Computed values

formula & symmetry & case & functional & remark & result \\
\hline
Pt$_{7}$Ni$_{4}$ & P$\bar{1}$ & (100) surface plane, 9.1 Å slab & DFT (r2SCAN) & doubtful & surface energy per unit area 1.93 J/m2 \\
Ta$_{3}$VMn$_{4}$Co$_{8}$ & Pm$\bar{3}$m & - & DFT (r2SCAN) & - & calculated energy gap 0.00 eV \\